Computed values

## silicon (Si), vacancy–aluminum defect pair (V_Si–Al_Si), charge -2, spin 1/2, about C2h symmetry, nucleus: Si with 4 Si at 2.35 to 2.36 Å, 3.98 Å from the atom with the most spin, mean of 4 alike
PBEsol on HSE06 geometries results
N↑ − N↓ in the atom's Voronoi cell: 0.015 electrons